Computed values

pristine Ta(110), surface Ta atom (bonded to H and 10 Ta, and to 2 C of the adsorbate; 0.1 Å above the adsorbate-free surface's top heavy atom) beside reacted ZnEt2 (split into C2H5Zn (on Ta) and C2H5 (on Ta)), adsorbed at a surface density of 0.81 × 10¹⁴ per cm² by r²SCAN ΔSCF on r²SCAN+rVV10 geometries (remark: its lab check passed, but had no case like this; other products may be lower) => BE(Ta 4f7/2) relative to the Fermi edge with single-line experimental calibration 22.12 eV, XPS chemical shift of Ta 4f7/2 from the substrate component 0.56 eV, initial-state contribution to the Ta 4f7/2 core-level shift relative to the substrate peak 0.63 eV, core-hole screening contribution to the Ta 4f7/2 BE shift relative to the substrate signal -0.07 eV
bare, distorted (100) surface of cubic TaN, surface Ta atom (bonded to 5 N, and to Cl of the adsorbate; 0.7 Å below the adsorbate-free surface's top heavy atom) beside reacted MoOCl4 (split into Cl4Mo (on N and Ta) and O (on Ta)), adsorbed at a surface density of 0.65 × 10¹⁴ per cm² by PBEsol ΔSCF on r²SCAN+rVV10 geometries (remark: its lab check passed, but had no case like this; the thin slab distorts; the surface is metastable, as it has a lower form; the slab is probably too thin, so it may be 0.4 eV off; its calibration, in a metal, may not carry over; other products may be lower) => BE(Ta 4f7/2) relative to the Fermi edge with single-line experimental calibration 23.83 eV